We ran r2SCAN+U on KCuGaF6 (Pnma) and found that its computed least direct gap is 3.11 eV.
When Na3Ga3VO8 (C2/m, No. 12) is calculated with r2SCAN+U, the magnetic moment is 0.00 μB per atom.
We ran r2SCAN on HfAu6Al (C2/m, No. 12) and found that its states at the Fermi level is 0.22 per eV per atom.
We ran HSE06 on Sr3NbV2O9 (P2) and found that its computed least direct gap is 1.72 eV.
When Zr2Nb3Ru (P63/mmc, No. 194) is calculated with r2SCAN, the resistivity times mean free path along worst axis is 22.4 ×10⁻¹⁶ Ω m².
We ran r2SCAN on Hf4C2PS (P-6m2, No. 187) and found that its quadrupole coupling size (S) is 4.70 MHz and its highest NQR line (S) is 2.35 MHz.
When MgMnZn6 (Pmm2, No. 25) is calculated with r2SCAN, the site moments (Mn) is 3.84 μB.
When La2MgZn6 (P-3m1, No. 164) is calculated with r2SCAN, the quadrupole coupling size (Mg) is 3.13 MHz, the highest NQR line (Mg) is 0.939 MHz, the field gradient Vzz (Zn) is 2.59 ×10²¹ V/m², the field gradient's asymmetry (Zn) is 0.84, the quadrupole coupling size (Zn) is 7.65 MHz and the highest NQR line (Zn) is 2.08 MHz.
We ran r2SCAN on Ta4ZnSiC2 (P-6m2, No. 187) and found that its interband ε2 (3 eV) is 13 and its interband ε2 (5 eV) is 9.6.
When BaDyCo4O7 (Cmc21) is calculated with r2SCAN, the Curie Weiss temperature without 4f moments is -380 K.
When BaZnInBi2 (C2/m, No. 12) is calculated with r2SCAN+rVV10 (remark: elastically unstable), the density is 7.39 g/cm³.
We ran r2SCAN on Mg4Sn2Bi (P21/m, No. 11) and found that its electrons per atom (filled shells, Sn 5s) is 1.7, its band centre from the Fermi level (filled shells, Sn 5s) is -7.33 eV, its electrons per atom (filled shells, Sn 5p) is 3.7, its band centre from the Fermi level (filled shells, Sn 5p) is -2.65 eV, its electrons per atom (filled shells, Bi 6s) is 1.9 and its band centre from the Fermi level (filled shells, Bi 6s) is -10.97 eV.